First-principles data

AM05 run on CoNi₂Sn₃ (space group No. 164), at the lattice parameters of CoNi₂Al₃ finished: electronic density of states near the Fermi level (within about 0.2 eV) = 0.258 states/eV per atom
r²SCAN run on Cu₃Se₂ (space group No. 155), +3.6% biaxial (0001) strain at constant perpendicular cell length finished: electronic density of states near the Fermi level (within about 0.2 eV) = 0.836 states/eV per atom, energy difference ΔE with respect to the unstrained lattice = 19.97 meV per atom, average of the two in-plane principal stresses (tension taken as positive) = 4.906 GPa
DFT-LDA run on ordered Cu₄Sn₀.₅Ge₀.₅ (space group No. 89) finished: electronic density of states near the Fermi level (within about 0.2 eV) = 0.277 states/eV per atom
HSE run on YNiCu (space group Pmma), +2% biaxial strain in the (100) plane, other dimensions held finished: electronic density of states near the Fermi level (within about 0.2 eV) = 0.465 states/eV per atom, energy difference ΔE with respect to the unstrained lattice = 7.785 meV per atom, average of the two in-plane principal stresses (tension taken as positive) = 3.308 GPa